Task: estimate the r2SCAN result for interstitial hydrogen in amorphous gallium zinc oxide (Ga:Zn = 5:1) (one H–Zn bond (1.62 Å) and one H–Ga bond (1.76 Å), first O neighbour of H at 2.25 Å, defect in the -1 charge state) (remark: a learned potential made the glass; this method's wavenumbers just missed their lab check).
Answer: highest harmonic wavenumber of H 1810 1/cm and q_Bader(H) -0.48 e